DFT results

bare, unpassivated (001) surface of the monoclinic polymorph of HfO2, Cl atom (bonded to Si, and to 2 Hf of the surface; one of 2 alike) of intact adsorbed Si2Cl6, adsorbed at an areal density of 0.95/nm² by PBEsol ΔSCF on r2SCAN+rVV10 geometries (remark: its lab check passed, but had no case like this; the surface is metastable, as it has a lower form; at best metastable, as a reacted form is lower) → Cl 2p3/2 core ionization energy (relative to the vacuum level of the surface with no adsorbate, calibrated using one experimental peak) 204.75 eV